DFT results

tetragonal Al$_4$CuTi (I4/mmm), germanium substituting for aluminum ($\mathrm{Ge_{Al}}$), 25% Ge-doped
functional: DFT-LDA
remark: doubtful
density of states within about 0.4 eV of the Fermi level: 0.417 states/eV per atom

tetragonal Bi$_2$Rb$_2$SSc$_2$ (I4/mmm), antimony substituting for bismuth ($\mathrm{Sb_{Bi}}$), 1 of 10 replaced
functional: DFT (PBE)
density of states within about 0.4 eV of the Fermi level: 0.285 states/eV per atom

cubic Ca$_2$LiMg (Fm$\bar{3}$m), strontium substituting for calcium ($\mathrm{Sr_{Ca}}$), 1 of 16 replaced
functional: DFT (PBE)
density of states within about 0.4 eV of the Fermi level: 0.924 states/eV per atom

tetragonal GePdPt$_5$Si$_5$ (P4mm), neutral silicon monovacancy ($\mathrm{V_{Si}}$) (site 3 of 5), supercell size: 48 atoms
functional: DFT (PBEsol)
density of states within about 0.4 eV of the Fermi level: 0.163 states/eV per atom

orthorhombic O$_{10}$Ti$_5$V (Amm2)
functional: r2SCAN meta-GGA
density of states within about 0.4 eV of the Fermi level: 0.456 states/eV per atom
spin polarisation near the Fermi level: 86.99 %
largest spin moment on one atom: 1.653 μB

TiHfCN (R3m), neutral O interstitial, 28-atom cell
functional: r2SCAN meta-GGA
density of states within about 0.4 eV of the Fermi level: 0.232 states/eV per atom

trigonal MoS$_2$TaTe$_2$ (P3m1), bismuth substituting for tellurium ($\mathrm{Bi_{Te}}$) (next to 3 Mo), 25% Bi-doped
functional: DFT-LDA
remark: doubtful
density of states within about 0.4 eV of the Fermi level: 0.611 states/eV per atom

cubic CuRu$_3$ (Pm$\bar{3}$m)
functional: DFT (PBE)
density of states within about 0.4 eV of the Fermi level: 1.326 states/eV per atom
spin polarisation near the Fermi level: 5.63 %
largest spin moment on one atom: 0.457 μB

tetragonal CHf (I4/mmm), sulfur substituting for carbon ($\mathrm{S_{C}}$), doped at 1 in 16, biaxially strained by +1% in the (001) plane
functional: DFT (PBEsol)
density of states within about 0.4 eV of the Fermi level: 0.173 states/eV per atom

monoclinic CGe$_2$Si$_4$ (Cm), gallium substituting for germanium ($\mathrm{Ga_{Ge}}$) (next to 2 Ge and 2 Si), 25% Ga-doped
functional: DFT-LDA
density of states within about 0.4 eV of the Fermi level: 0.122 states/eV per atom

Ti3C2F (P-4m2), N substituting for C, 12.5% N
functional: DFT-LDA
density of states within about 0.4 eV of the Fermi level: 0.716 states/eV per atom

trigonal CoSiTi (P31m), bismuth substituting for silicon ($\mathrm{Bi_{Si}}$) (next to 3 Co and 6 Ti), 1 of 9 replaced
functional: DFT (PBE)
density of states within about 0.4 eV of the Fermi level: 0.777 states/eV per atom

rhombohedral N$_2$TiZr (R$\bar{3}$m)
functional: r2SCAN meta-GGA
density of states within about 0.4 eV of the Fermi level: 0.367 states/eV per atom

L10 PtZn
functional: SCAN
density of states within about 0.4 eV of the Fermi level: 0.204 states/eV per atom

hexagonal TaTe$_4$W (P$\bar{6}$m2), neutral tellurium monovacancy ($\mathrm{V_{Te}}$) (next to 3 W), supercell size: 24 atoms
functional: rev-vdW-DF2
remark: doubtful
density of states within about 0.4 eV of the Fermi level: 0.531 states/eV per atom

In2GaAl3As6 (C2/m), neutral Al vacancy (site 2 of 2), 36-atom cell
functional: DFT-LDA
density of states within about 0.4 eV of the Fermi level: 0.305 states/eV per atom

trigonal Al$_2$Zn (P$\bar{3}$m1), (0001) biaxial strain ε = -3% (a {111} plane of the underlying cubic structure)
functional: RPBE
density of states within about 0.4 eV of the Fermi level: 0.357 states/eV per atom

Nb3In (Pm-3n)
functional: TPSS
density of states within about 0.4 eV of the Fermi level: 1.328 states/eV per atom

monoclinic CSi$_3$ (Pm), indium substituting for silicon ($\mathrm{In_{Si}}$) (site 9 of 9), 1 of 18 replaced
functional: optB86b-vdW
density of states within about 0.4 eV of the Fermi level: 0.110 states/eV per atom

tetragonal InP (P4/nmm)
functional: DFT (PBE)
remark: doubtful
density of states within about 0.4 eV of the Fermi level: 0.297 states/eV per atom

monoclinic GeNi$_2$PdPtSi$_3$ (Pm)
functional: r2SCAN meta-GGA
density of states within about 0.4 eV of the Fermi level: 0.300 states/eV per atom
energy of mixing from PtPdNi2Ge4 and PtPdNi2Si4 in the Pm structure: 2.823 meV/atom

PtNiAl2 (Pmn21), Ga substituting for Ni, 25% Ga
functional: DFT (PBEsol)
density of states within about 0.4 eV of the Fermi level: 0.333 states/eV per atom

monoclinic O$_6$RuSr$_2$Zr (C2/m)
functional: DFT-LDA
density of states within about 0.4 eV of the Fermi level: 0.415 states/eV per atom
largest spin moment on one atom: 0.001 μB

Th (Fm-3m)
functional: DFT-LDA
density of states within about 0.4 eV of the Fermi level: 1.285 states/eV per atom

rock-salt CTi (Fm$\bar{3}$m)
functional: DFT (PBE)
density of states within about 0.4 eV of the Fermi level: 0.158 states/eV per atom

C15 NbCr2 (Fd-3m)
functional: DFT-LDA
remark: doubtful
density of states within about 0.4 eV of the Fermi level: 1.042 states/eV per atom

trigonal S$_2$Se$_2$TaW (P3m1)
functional: PBE+D3(BJ)
density of states within about 0.4 eV of the Fermi level: 0.352 states/eV per atom

orthorhombic AlPd$_2$ (Pnma)
functional: DFT (PBE)
density of states within about 0.4 eV of the Fermi level: 0.376 states/eV per atom

rhombohedral La$_2$Mg$_{17}$ (R$\bar{3}$m), lutetium substituting for lanthanum ($\mathrm{Lu_{La}}$), 1 of 4 replaced
functional: DFT (PBEsol)
density of states within about 0.4 eV of the Fermi level: 0.464 states/eV per atom

PdPtSi (P-62m)
functional: vdW-DF-C09
remark: doubtful
density of states within about 0.4 eV of the Fermi level: 0.188 states/eV per atom

rhombohedral CGe$_4$Si$_3$ (R3m), neutral antisite silicon on the carbon sublattice ($\mathrm{Si_{C}}$), supercell size: 32 atoms
functional: GFN1-xTB (tight binding)
density of states within about 0.4 eV of the Fermi level: 0.223 states/eV per atom

NbWMo2Se8 (P-6m2), neutral W-on-Mo antisite, 36-atom cell
functional: rev-vdW-DF2
density of states within about 0.4 eV of the Fermi level: 0.253 states/eV per atom